r2SCAN predicts that the (010) surface of Y2CuZn2 (C2/m) (ending in Y2CuZn2 over Y2CuZn2) has an isotropic surface stress f (tensile positive) of 0.6 N/m.

r2SCAN+U gives the (11-20) delafossite CuFeO2 surface (CuFeO2-terminated, with CuFeO2 beneath) a Fe magnetic moment (topmost sites, within atomic spheres) of 3.69 μB.

r2SCAN+rVV10 predicts that a self-trapped hole in In2AsP (I-42d) (remark: no self-trapped carrier was found) has a self-trapping energy of 0.00 eV.

r2SCAN+U predicts that a neutral Ba vacancy in Ba2Ti13O22 (P21) (site 2a at 0.08 0 0.08, Ba-rich) has a ΔE_f of 4.0 eV.

r2SCAN gives the (10-11) Ti5Si3B surface (P63/mcm) (Ti2B-terminated, with TiSi beneath) a workfunction of 3.4 eV.

PBE0 predicts that a defect pair of gallium on the silicon site and interstitial sodium in low quartz (SiO2) has a charge-state transition level (+1/0) referenced to the VBM of 0.90 eV.

HSE06 gives a silicon monovacancy in orthorhombic Ba2SiO4 (remark: further charges may be stable) a charge-state transition level (+3/+2) referenced to the VBM of 0.44 eV, a charge-state transition level (+3/+2) under the CBM of 5.98 eV, a charge-state transition level (+2/+1) referenced to the VBM of 1.73 eV, a charge-state transition level (+2/+1) under the CBM of 4.69 eV, a charge-state transition level (+1/0) referenced to the VBM of 1.97 eV and a charge-state transition level (+1/0) under the CBM of 4.45 eV.

r2SCAN+rVV10 gives the (001) LaCuSb2 surface (P4/nmm) (terminated by 2 Sb, with La beneath) a workfunction of 5.4 eV.

r2SCAN predicts that the (101) DyOs2Si2 surface (I4/mmm) (terminated by a half-occupied layer of Dy, with Os beneath) has a perpendicular relaxation of the outermost dysprosium atoms away from the slab's central plane of -0.34 Å.

r2SCAN predicts that the (100) CaSc2S4 surface (Pnma) (Ca-terminated, with S beneath) has a perpendicular relaxation of the outermost calcium atoms away from the slab's central plane of -0.57 Å.

r2SCAN gives the (110) Ca6In2O surface (Fm-3m) (Ca2In2O-terminated, with 2 Ca beneath) a workfunction of 3.0 eV.

r2SCAN predicts that a random alloy of Ta3.75Nb1.25Si3 (I4/mcm) has a heat of formation of -0.7 eV atom⁻¹.

r2SCAN with HSE06 band edges predicts that nitrogen on the sulfur site in AgCuHgGeS4 (I-4) (in the growth that favours it most) has a charge-state +2 formation energy (E_F at the VB maximum) of 3.38 eV and a charge-state -1 formation energy (E_F at the VB maximum) of 3.66 eV.

HSE06 predicts that a sulfur monovacancy in Hg2Cd3SeS4 (I-4m2) (site 4f at 0 0.5 0.65) (remark: further charges may be stable) has a charge-state transition level (+2/0) referenced to the VBM of 0.76 eV and a charge-state transition level (+2/0) under the CBM of 0.28 eV.

r2SCAN with HSE06 band edges predicts that thulium on the indium site in CuInSiS4 (I-4) has a number of unpaired non-4f electrons (q = +1) of 1, a number of unpaired non-4f electrons (q = 0) of 0.00 and a number of unpaired non-4f electrons (q = -2) of 0.00.

r2SCAN+rVV10 with HSE06 band edges gives a gallium monovacancy in Cu2GaAlTe4 (I-4) (remark: further charges may be stable) a charge-state transition level (0/-1) referenced to the VBM of 0.09 eV, a charge-state transition level (0/-1) under the CBM of 1.50 eV, a charge-state transition level (-1/-2) referenced to the VBM of 0.38 eV, a charge-state transition level (-1/-2) under the CBM of 1.21 eV, a charge-state transition level (-2/-3) referenced to the VBM of 0.74 eV and a charge-state transition level (-2/-3) under the CBM of 0.85 eV.

r2SCAN with HSE06 band edges predicts that antisite gallium on the zinc sublattice in ZnGaON (Pca21) (in equilibrium with the phases into which the crystal would decompose) has a defect formation energy at mid-gap of -0.57 eV.

HSE06 predicts that the (001) BeSiAsP surface (I212121) (terminated by a half-occupied layer of As, with BeSi beneath, from the bulk band edges) has a VBM depth below vacuum of 6.0 eV.

r2SCAN with HSE06 band edges gives chlorine on the oxygen site in CuBO2 (I-42d) a charge-state transition level (+1/0) referenced to the VBM of 2.84 eV and a charge-state transition level (+1/0) under the CBM of 0.07 eV.

r2SCAN gives B and C on each other's sites in B6C (R-3m) (charge: 0) an antisite pair formation energy (nearby sites) of 0.59 eV.

r2SCAN+rVV10 predicts that the (001) surface of InAlSb2 (P-4m2) (ending in half a plane of In over Sb) has a perpendicular relaxation of the outermost indium atoms away from the slab's central plane of -1.38 Å.

r2SCAN predicts that the (40-1) Nb2VSe4 surface (C2/m) (Se-terminated, with Se, V and Nb beneath) has a workfunction of 5.3 eV.

HSE06 predicts that the (110) In2S3 surface (I41/amd) (terminated by a half-occupied layer of In3S6, with In beneath, from the bulk band edges) has a VBM depth below vacuum of 7.0 eV.

r2SCAN predicts that a random alloy of LuV0.25As0.75O4 (I41/amd) has a mixing enthalpy ΔH_mix of -0.3 meV/atom, an Ω (regular solution model) of -0.011 eV per shared site, a density of 6.75 g/cm3 and a unit-cell volume increase over the Vegard value of 0.0 %.

r2SCAN gives the (112) Nb5Ge3 surface (I4/mcm) (Nb-terminated, with 4 Ge beneath) a workfunction of 4.5 eV.

r2SCAN+rVV10 with HSE06 band edges predicts that fluorine on the tellurium site in Cd2ZnTe3 (Cc) (site 4a at 0.14 0.08 0.38, in the growth that favours it most) has a charge-state +1 formation energy (E_F at the VB maximum) of 0.69 eV, a charge-state 0 formation energy (E_F at the VB maximum) of 2.14 eV, a charge-state -1 formation energy (E_F at the VB maximum) of 2.80 eV and a charge-state -2 formation energy (E_F at the VB maximum) of 4.99 eV.

r2SCAN with HSE06 band edges predicts that Ni on Ga's site in HgGa4P4Se (R3m) (site 3a at 0 0 0.59) has an unpaired-spin count for q = 0 of 3, an unpaired-spin count for q = -1 of 2 and an unpaired-spin count for q = -2 of 1.

r2SCAN with HSE06 band edges predicts that a cesium monovacancy in CsNa8B21O36 (I-4) (remark: further charges may be stable) has a charge-state transition level (0/-1) referenced to the VBM of 2.12 eV and a charge-state transition level (0/-1) under the CBM of 4.43 eV.

r2SCAN predicts that the (10-1) SrNb2O6 surface (C2/m) (O-terminated, with O and Nb beneath) has a calculated E_gap at the surface of 3.35 eV.

r2SCAN+U gives the (010) CaVO3 surface (P-1) (O-terminated, with Ca beneath) a calculated E_gap at the surface of 1.13 eV.

HSE06 predicts that Mg on Ga's site next to interstitial H in β-Ga2O3 (C2/m) has a pairing energy for Mg(Ga)^{×} + H(i)^{•} ⇌ (Mg(Ga)–H(i))^{•} (energy cost of separating the pair) of 0.35 eV and a pairing energy for Mg(Ga)′ + H(i)^{•} ⇌ (Mg(Ga)–H(i))^{×} (energy cost of separating the pair) of 0.65 eV.

r2SCAN with HSE06 band edges gives Cu on Zn's site in CuZn2AlS4 (I-42m) (remark: further charges may be stable) an unpaired-spin count for q = 0 of 1 and an unpaired-spin count for q = -1 of 0.00.